Crystal & Symmetry & Method & Remark & Energy relative to the composition-weighted average of SrSn$_4$Se$_5$ and SrSn$_4$S$_5$ in their Immm forms [meV per atom] \\
\hline
SrSn$_4$Se$_2$S$_3$ & Imm2, orthorhombic & HSE06 & doubtful: it includes the strain energy of another functional's geometry & 4.554 \\